Sr3Rh8B6 (Fmmm), electrons | HSE06 + spin-orbit coupling | S (300 K, doping 1e+18 cm⁻³) 4 μV/K | S (300 K, doping 1e+19 cm⁻³) 4 μV/K | S (300 K, doping 1e+20 cm⁻³) 5 μV/K | S (300 K, doping 1e+21 cm⁻³) 4 μV/K
HgZn$_{2}$Te$_{3}$ (Cc), conduction-band electrons | r2SCAN + spin-orbit coupling | S (900 K, doping 1e+18 cm⁻³) -319 μV/K | S (900 K, doping 1e+19 cm⁻³) -159 μV/K | S (900 K, doping 1e+20 cm⁻³) -115 μV/K